Calculated properties

Formula & System & Method & Remark & ¹¹⁵In NMR quadrupolar coupling parameter C_Q [MHz] \\
\hline
InGaZnO$_4$ (amorphous, low density, 4.75 g/cm³) & In atom (bonded to 4 O; 2.66 Å from the defect) at an O vacancy holding two H (charge +2; as one H on metal and a hydroxyl; the missing O was bonded to 1 In and 3 Zn; nearest metals Zn at 1.9 Å, In at 1.9 Å, Zn at 2.0 Å, Zn at 3.1 Å and Zn at 3.2 Å) & HSE06 on r2SCAN geometries & such values missed their lab check, which had only other elements; a learned potential made the glass & -249 \\